{"formula": "Ni2TaBO6", "sg": "Pnma", "case": "temperature: 300", "xc": "Boltzmann equation in r2SCAN+U", "mean relative phonon linewidth at room temperature (r2SCAN+U) [%]": 1.3, "wave-like tunneling fraction of the lattice thermal conductivity at room temperature from the Boltzmann transport equation with r2SCAN+U [%]": 3.82}
{"formula": "Cu8ZnCoTa6O24", "sg": "R3", "case": "temperature: 300", "xc": "Boltzmann equation in r2SCAN+U", "mean relative phonon linewidth at room temperature (r2SCAN+U) [%]": 2.8, "wave-like tunneling fraction of the lattice thermal conductivity at room temperature from the Boltzmann transport equation with r2SCAN+U [%]": 27.11}
{"formula": "Cs2Cu2Mo3O12", "sg": "P212121", "case": "temperature: 300", "xc": "Boltzmann equation in r2SCAN+U", "mean relative phonon linewidth at room temperature (r2SCAN+U) [%]": 27.8}
{"formula": "alpha-Cs2MoO4", "case": "temperature: 300", "xc": "Boltzmann equation in r2SCAN+U", "mean relative phonon linewidth at room temperature (r2SCAN+U) [%]": 69.1}
{"formula": "Cu2TiTa3O11", "sg": "Cc", "case": "temperature: 300", "xc": "Boltzmann equation in r2SCAN+U", "mean relative phonon linewidth at room temperature (r2SCAN+U) [%]": 3.2, "wave-like tunneling fraction of the lattice thermal conductivity at room temperature from the Boltzmann transport equation with r2SCAN+U [%]": 33.12}
{"formula": "Ca4VO5", "sg": "I4/m", "case": "temperature: 300", "xc": "Boltzmann equation in r2SCAN+U", "mean relative phonon linewidth at room temperature (r2SCAN+U) [%]": 1.4, "wave-like tunneling fraction of the lattice thermal conductivity at room temperature from the Boltzmann transport equation with r2SCAN+U [%]": 2.70}
{"formula": "Fe3Ge2O8", "sg": "C2/m", "case": "temperature: 300", "xc": "Boltzmann equation in r2SCAN+U", "mean relative phonon linewidth at room temperature (r2SCAN+U) [%]": 1.7, "wave-like tunneling fraction of the lattice thermal conductivity at room temperature from the Boltzmann transport equation with r2SCAN+U [%]": 4.36}
{"formula": "Cs2NiGeO4", "sg": "Pca21", "case": "temperature: 300", "xc": "Boltzmann equation in r2SCAN+U", "mean relative phonon linewidth at room temperature (r2SCAN+U) [%]": 11.1}
{"formula": "Ba6Ni5O15", "sg": "R32", "case": "temperature: 300", "xc": "Boltzmann equation in r2SCAN+U", "mean relative phonon linewidth at room temperature (r2SCAN+U) [%]": 6.3, "r2SCAN+U coherence fraction κC/(κP + κC) at room temperature [%]": 23}
{"formula": "Mg13Ni10O24", "sg": "P-1", "case": "temperature: 300", "xc": "Boltzmann equation in r2SCAN+U", "mean relative phonon linewidth at room temperature (r2SCAN+U) [%]": 1.2, "wave-like tunneling fraction of the lattice thermal conductivity at room temperature from the Boltzmann transport equation with r2SCAN+U [%]": 5.71}
{"formula": "Mn3Ta2O8", "sg": "C2/c", "case": "temperature: 300", "xc": "Boltzmann equation in r2SCAN+U", "mean relative phonon linewidth at room temperature (r2SCAN+U) [%]": 2.6, "wave-like tunneling fraction of the lattice thermal conductivity at room temperature from the Boltzmann transport equation with r2SCAN+U [%]": 15.69}
{"formula": "Tb2CrTaO7", "sg": "P4122", "case": "temperature: 300", "xc": "Boltzmann equation in r2SCAN+U", "mean relative phonon linewidth at room temperature (r2SCAN+U) [%]": 6.7, "wave-like tunneling fraction of the lattice thermal conductivity at room temperature from the Boltzmann transport equation with r2SCAN+U [%]": 57.98}
{"formula": "KFePtO4", "sg": "P2/m", "case": "temperature: 300", "xc": "Boltzmann equation in r2SCAN+U", "mean relative phonon linewidth at room temperature (r2SCAN+U) [%]": 1.9, "wave-like tunneling fraction of the lattice thermal conductivity at room temperature from the Boltzmann transport equation with r2SCAN+U [%]": 1.81}
{"formula": "ZnMo2F8", "sg": "P-1", "case": "temperature: 300", "xc": "Boltzmann equation in r2SCAN+U", "mean relative phonon linewidth at room temperature (r2SCAN+U) [%]": 3.6, "wave-like tunneling fraction of the lattice thermal conductivity at room temperature from the Boltzmann transport equation with r2SCAN+U [%]": 10.62}
{"formula": "Mg2NiO3", "sg": "C2/m", "xc": "Boltzmann equation in r2SCAN+U", "mean relative phonon linewidth at room temperature (r2SCAN+U) [%]": 1.0}
{"formula": "Ca2CuNi2V3O12", "sg": "P21/c", "case": "temperature: 300", "xc": "Boltzmann equation in r2SCAN+U", "mean relative phonon linewidth at room temperature (r2SCAN+U) [%]": 2.7, "r2SCAN+U coherence fraction κC/(κP + κC) at room temperature [%]": 39}